{"formula": "amorphous HfO₂ surface with an OH density of 6.7 nm⁻²", "case": "MoCl5 adsorbed on a full inhibitor layer of acetic acid (bound by AcOH + OH* → C2H3O2* + H2O; 6.7 per nm²), less one molecule per cell,, 1.19 nm² cell", "xc": "transition-state theory on optB88-vdW//r²SCAN+rVV10", "remark": "not checked against measurements; one patch of a glass that a learned potential made; with estimated vibrations", "activation energy for molecular desorption from the Arrhenius equation at 400 °C [eV]": 1.42, "250 °C rate constant for desorption as the intact molecule, as log10(k/s⁻¹)": 5.4, "400 °C rate constant for desorption as the intact molecule, as log10(k/s⁻¹)": 8.4, "550 °C rate constant for desorption as the intact molecule, as log10(k/s⁻¹)": 10.4}
{"formula": "clean Mo(110)", "case": "dichlorobis(cyclopentadienyl)hafnium adsorbed, 1.12 nm² cell", "xc": "transition-state theory on rev-vdW-DF2//r²SCAN+rVV10", "remark": "this method missed its lab check on desorption", "activation energy for molecular desorption from the Arrhenius equation at 250 °C [eV]": 2.05, "150 °C rate constant for desorption as the intact molecule, as log10(k/s⁻¹)": -6.3, "250 °C rate constant for desorption as the intact molecule, as log10(k/s⁻¹)": -1.6, "350 °C rate constant for desorption as the intact molecule, as log10(k/s⁻¹)": 1.6, "450 °C rate constant for desorption as the intact molecule, as log10(k/s⁻¹)": 3.8}
{"formula": "amorphous Ta₂O₅ surface with an OH density of 4.7 nm⁻²", "case": "3-hexyne adsorbed, 1.27 nm² cell", "xc": "transition-state theory on ωB97M-V//r²SCAN+rVV10", "remark": "not checked against measurements; one patch of a glass that a learned potential made; the slab has a lower form", "activation energy for molecular desorption from the Arrhenius equation at 250 °C [eV]": 0.88, "150 °C rate constant for desorption as the intact molecule, as log10(k/s⁻¹)": 6.5, "250 °C rate constant for desorption as the intact molecule, as log10(k/s⁻¹)": 8.6, "350 °C rate constant for desorption as the intact molecule, as log10(k/s⁻¹)": 9.9, "450 °C rate constant for desorption as the intact molecule, as log10(k/s⁻¹)": 10.9}
{"formula": "clean TiN(100)", "case": "MoOCl4 adsorbed on a full inhibitor layer of butylphosphonic acid (bound by BuPO3H2 → PC4H10O3* + ½ H2; 5.6 per nm²), 1.78 nm² cell", "xc": "transition-state theory on optB88-vdW//r²SCAN+rVV10", "remark": "not checked against measurements; each molecule is taken to wait as the bound ion; the adsorbed precursor is ionized, so this holds only at about one per cell; with estimated vibrations", "activation energy for molecular desorption from the Arrhenius equation at 400 °C [eV]": 1.27, "250 °C rate constant for desorption as the intact molecule, as log10(k/s⁻¹)": 4.3, "400 °C rate constant for desorption as the intact molecule, as log10(k/s⁻¹)": 7.1, "550 °C rate constant for desorption as the intact molecule, as log10(k/s⁻¹)": 8.8}
{"formula": "a-Si₃N₄ with an areal density of 4.3 per nm² for NH₂ and 4.3 per nm² for NH", "case": "tetrakis(dimethylamido)hafnium adsorbed on a full inhibitor layer of acetic acid (bound by AcOH + NH2* → C2H3O2* + NH3; 4.3 per nm²), 1.16 nm² cell", "xc": "transition-state theory on r²SCAN+rVV10", "remark": "not checked against measurements; one patch of a glass that a learned potential made; the slab has a lower form; with estimated vibrations", "activation energy for molecular desorption from the Arrhenius equation at 250 °C [eV]": 0.76, "log10 of the attempt frequency for molecular desorption in s⁻¹ at 250 °C": 19.1, "150 °C rate constant for desorption as the intact molecule, as log10(k/s⁻¹)": 10.0, "250 °C rate constant for desorption as the intact molecule, as log10(k/s⁻¹)": 11.8, "350 °C rate constant for desorption as the intact molecule, as log10(k/s⁻¹)": 12.9}
{"formula": "clean Ru(0001)", "case": "RuO4 adsorbed on a full inhibitor layer of butylphosphonic acid (bound by BuPO3H2 → PC4H10O3* + ½ H2; 5.7 per nm²), 1.57 nm² cell", "xc": "transition-state theory on rev-vdW-DF2//r²SCAN+rVV10", "remark": "not checked against measurements; each molecule is taken to wait as the bound ion; the adsorbed precursor is ionized, so this holds only at about one per cell; the reference layer relaxed to a lower form; with estimated vibrations", "activation energy for molecular desorption from the Arrhenius equation at 250 °C [eV]": 0.89, "150 °C rate constant for desorption as the intact molecule, as log10(k/s⁻¹)": 4.8, "250 °C rate constant for desorption as the intact molecule, as log10(k/s⁻¹)": 6.9, "350 °C rate constant for desorption as the intact molecule, as log10(k/s⁻¹)": 8.2}
{"formula": "bare Ge(100), with buckled dimers (p(2×2))", "case": "SiH4 adsorbed, 1.28 nm² cell", "xc": "transition-state theory on rev-vdW-DF2//r²SCAN+rVV10", "remark": "this method missed its lab check on desorption", "activation energy for molecular desorption from the Arrhenius equation at 250 °C [eV]": 0.19, "150 °C rate constant for desorption as the intact molecule, as log10(k/s⁻¹)": 12.1, "250 °C rate constant for desorption as the intact molecule, as log10(k/s⁻¹)": 12.5, "350 °C rate constant for desorption as the intact molecule, as log10(k/s⁻¹)": 12.8, "450 °C rate constant for desorption as the intact molecule, as log10(k/s⁻¹)": 13.0}
{"formula": "clean W(110)", "case": "triisobutylaluminium adsorbed, 1.48 nm² cell", "xc": "transition-state theory on r²SCAN+rVV10", "activation energy for molecular desorption from the Arrhenius equation at 250 °C [eV]": 3.16, "log10 of the attempt frequency for molecular desorption in s⁻¹ at 250 °C": 21.2, "150 °C rate constant for desorption as the intact molecule, as log10(k/s⁻¹)": -16.5, "250 °C rate constant for desorption as the intact molecule, as log10(k/s⁻¹)": -9.2, "350 °C rate constant for desorption as the intact molecule, as log10(k/s⁻¹)": -4.4, "450 °C rate constant for desorption as the intact molecule, as log10(k/s⁻¹)": -0.9}
{"formula": "clean TiC(100)", "case": "MoCl5 adsorbed, 1.21 nm² cell", "xc": "transition-state theory on r²SCAN+rVV10", "remark": "not checked against measurements", "activation energy for molecular desorption from the Arrhenius equation at 250 °C [eV]": 4.25, "log10 of the attempt frequency for molecular desorption in s⁻¹ at 250 °C": 19.4, "150 °C rate constant for desorption as the intact molecule, as log10(k/s⁻¹)": -31.3, "250 °C rate constant for desorption as the intact molecule, as log10(k/s⁻¹)": -21.5, "350 °C rate constant for desorption as the intact molecule, as log10(k/s⁻¹)": -15.0, "450 °C rate constant for desorption as the intact molecule, as log10(k/s⁻¹)": -10.3}
{"formula": "amorphous SiO₂ surface with an OH density of 4.1 nm⁻²", "case": "W(CO)6 adsorbed on a full inhibitor layer of (dimethylamino)trimethylsilane (bound by SiMe3(NMe2) + H* → SiC3H9* + C2H7N; 2.8 per nm²), less one molecule per cell,, 1.45 nm² cell", "xc": "transition-state theory on HSE06-D3(BJ)//r²SCAN+rVV10", "remark": "not checked against measurements; one patch of a glass that a learned potential made; the slab has a lower form; with estimated vibrations", "activation energy for molecular desorption from the Arrhenius equation at 250 °C [eV]": 0.60, "150 °C rate constant for desorption as the intact molecule, as log10(k/s⁻¹)": 9.4, "250 °C rate constant for desorption as the intact molecule, as log10(k/s⁻¹)": 10.8, "350 °C rate constant for desorption as the intact molecule, as log10(k/s⁻¹)": 11.7}
{"formula": "hydroxylated m-ZrO₂(1̄11) surface (4.5 bridging OH/nm²)", "case": "bis(ethylcyclopentadienyl)ruthenium adsorbed on a full inhibitor layer of acetylacetone (enol) (bound by Hacac + OH* → C5H7O2* + H2O; 3.0 per nm²), less one molecule per cell,, 1.33 nm² cell", "xc": "transition-state theory on ωB97M-V//r²SCAN+rVV10", "remark": "not checked against measurements; the reference layer relaxed to a lower form; with estimated vibrations", "activation energy for molecular desorption from the Arrhenius equation at 250 °C [eV]": 0.94, "150 °C rate constant for desorption as the intact molecule, as log10(k/s⁻¹)": 7.1, "250 °C rate constant for desorption as the intact molecule, as log10(k/s⁻¹)": 9.2, "350 °C rate constant for desorption as the intact molecule, as log10(k/s⁻¹)": 10.6}
{"formula": "Cu2O(100) with 5.6 bridging OH per nm² (a model of copper's native oxide)", "case": "RuO4 adsorbed, 1.43 nm² cell", "xc": "transition-state theory on HSE06-D3(BJ)//r²SCAN+rVV10", "remark": "not checked against measurements; an electron probably moves on adsorption; its electronic state is in doubt", "activation energy for molecular desorption from the Arrhenius equation at 250 °C [eV]": 1.38, "150 °C rate constant for desorption as the intact molecule, as log10(k/s⁻¹)": -0.5, "250 °C rate constant for desorption as the intact molecule, as log10(k/s⁻¹)": 2.7, "350 °C rate constant for desorption as the intact molecule, as log10(k/s⁻¹)": 4.8, "450 °C rate constant for desorption as the intact molecule, as log10(k/s⁻¹)": 6.3}
{"formula": "native oxide of molybdenum, modeled as amorphous MoO₃ with 4.1 OH per nm²", "case": "methoxo(methyl)bis(methylcyclopentadienyl)hafnium adsorbed, 1.46 nm² cell", "xc": "transition-state theory on rev-vdW-DF2//r²SCAN+rVV10", "remark": "not checked against measurements; a lower, reacted state exists; an electron probably moves on adsorption; one patch of a glass that a learned potential made", "activation energy for molecular desorption from the Arrhenius equation at 250 °C [eV]": 0.85, "150 °C rate constant for desorption as the intact molecule, as log10(k/s⁻¹)": 9.0, "250 °C rate constant for desorption as the intact molecule, as log10(k/s⁻¹)": 10.9, "350 °C rate constant for desorption as the intact molecule, as log10(k/s⁻¹)": 12.2, "450 °C rate constant for desorption as the intact molecule, as log10(k/s⁻¹)": 13.2}
{"formula": "clean Cu(111)", "case": "MoOF4 adsorbed, 0.88 nm² cell", "xc": "transition-state theory on r²SCAN+rVV10", "activation energy for molecular desorption from the Arrhenius equation at 250 °C [eV]": 1.20, "log10 of the attempt frequency for molecular desorption in s⁻¹ at 250 °C": 16.2, "150 °C rate constant for desorption as the intact molecule, as log10(k/s⁻¹)": 1.9, "250 °C rate constant for desorption as the intact molecule, as log10(k/s⁻¹)": 4.7, "350 °C rate constant for desorption as the intact molecule, as log10(k/s⁻¹)": 6.5, "450 °C rate constant for desorption as the intact molecule, as log10(k/s⁻¹)": 7.8}
{"formula": "AlN(0001) with 3/4 ML NH₂ and 1/4 ML NH₃ on the top-layer Al atoms", "case": "dimethylbis(methylcyclopentadienyl)hafnium adsorbed, 1.00 nm² cell", "xc": "transition-state theory on optB88-vdW//r²SCAN+rVV10", "remark": "not checked against measurements; the polar slab has an unscreened field", "activation energy for molecular desorption from the Arrhenius equation at 250 °C [eV]": 0.83, "150 °C rate constant for desorption as the intact molecule, as log10(k/s⁻¹)": 7.5, "250 °C rate constant for desorption as the intact molecule, as log10(k/s⁻¹)": 9.4, "350 °C rate constant for desorption as the intact molecule, as log10(k/s⁻¹)": 10.7, "450 °C rate constant for desorption as the intact molecule, as log10(k/s⁻¹)": 11.6}
{"formula": "clean, unfunctionalized surface of amorphous Al₂O₃", "case": "MoOCl4 adsorbed, 1.11 nm² cell", "xc": "transition-state theory on r²SCAN+rVV10", "remark": "one patch of a glass that a learned potential made; the adsorbed molecule has a nearly broken bond", "activation energy for molecular desorption from the Arrhenius equation at 250 °C [eV]": 2.26, "log10 of the attempt frequency for molecular desorption in s⁻¹ at 250 °C": 17.6, "150 °C rate constant for desorption as the intact molecule, as log10(k/s⁻¹)": -9.3, "250 °C rate constant for desorption as the intact molecule, as log10(k/s⁻¹)": -4.1, "350 °C rate constant for desorption as the intact molecule, as log10(k/s⁻¹)": -0.7, "450 °C rate constant for desorption as the intact molecule, as log10(k/s⁻¹)": 1.8}
{"formula": "amorphous TiO₂ surface with an OH density of 4.1 nm⁻²", "case": "tetrakis(dimethylamido)hafnium adsorbed on a full inhibitor layer of ethanol (bound by EtOH + OH* → C2H5O* + H2O; 4.1 per nm²), less one molecule per cell,, 1.46 nm² cell", "xc": "transition-state theory on r²SCAN+rVV10", "remark": "not checked against measurements; one patch of a glass that a learned potential made; with estimated vibrations", "activation energy for molecular desorption from the Arrhenius equation at 250 °C [eV]": 1.70, "log10 of the attempt frequency for molecular desorption in s⁻¹ at 250 °C": 23.0, "150 °C rate constant for desorption as the intact molecule, as log10(k/s⁻¹)": 2.7, "250 °C rate constant for desorption as the intact molecule, as log10(k/s⁻¹)": 6.6, "350 °C rate constant for desorption as the intact molecule, as log10(k/s⁻¹)": 9.2}
{"formula": "a-Si₂N₂O with mixed termination (1.7 NH₂ + 3.4 OH + 3.4 NH per nm²)", "case": "MoO2Cl2 adsorbed on a full inhibitor layer of (dimethylamino)trimethylsilane (bound by SiMe3(NMe2) + H* → SiC3H9* + C2H7N; 2.5 per nm²), less one molecule per cell,, 1.18 nm² cell", "xc": "transition-state theory on HSE06-D3(BJ)//r²SCAN+rVV10", "remark": "not checked against measurements; one patch of a glass that a learned potential made; the slab has a lower form; with estimated vibrations", "activation energy for molecular desorption from the Arrhenius equation at 400 °C [eV]": 1.23, "250 °C rate constant for desorption as the intact molecule, as log10(k/s⁻¹)": 7.0, "400 °C rate constant for desorption as the intact molecule, as log10(k/s⁻¹)": 9.6, "550 °C rate constant for desorption as the intact molecule, as log10(k/s⁻¹)": 11.3}
{"formula": "disordered RuO2 layer on Ru(0001), with 3.8 OH per nm² (a model of ruthenium's native oxide)", "case": "tricarbonyl(trimethylenemethane)ruthenium adsorbed on a full inhibitor layer of aniline (bound by aniline + OH* → C6H6N* + H2O; 3.8 per nm²), less one molecule per cell,, 1.57 nm² cell", "xc": "transition-state theory on r²SCAN+rVV10", "remark": "not checked against measurements; one patch of a glass that a learned potential made; with estimated vibrations", "activation energy for molecular desorption from the Arrhenius equation at 250 °C [eV]": 0.80, "log10 of the attempt frequency for molecular desorption in s⁻¹ at 250 °C": 17.6, "150 °C rate constant for desorption as the intact molecule, as log10(k/s⁻¹)": 7.9, "250 °C rate constant for desorption as the intact molecule, as log10(k/s⁻¹)": 9.8, "350 °C rate constant for desorption as the intact molecule, as log10(k/s⁻¹)": 11.0}
{"formula": "wurtzite CoO(0001) with 5.7 bridging OH per nm² (a model of cobalt's native oxide)", "case": "Mo(CO)6 adsorbed, 1.40 nm² cell", "xc": "transition-state theory on optB88-vdW//r²SCAN+rVV10", "remark": "not checked against measurements; this method nearly closes the oxide's gap", "activation energy for molecular desorption from the Arrhenius equation at 250 °C [eV]": 0.50, "150 °C rate constant for desorption as the intact molecule, as log10(k/s⁻¹)": 10.7, "250 °C rate constant for desorption as the intact molecule, as log10(k/s⁻¹)": 11.9, "350 °C rate constant for desorption as the intact molecule, as log10(k/s⁻¹)": 12.7, "450 °C rate constant for desorption as the intact molecule, as log10(k/s⁻¹)": 13.2}